At the SevenNet-0 (machine-learned potential) level, 2H-SiC (P63mc) (started as wurtzite) shows a ΔE (vs. R3m phase) of -658.2 meV atom⁻¹.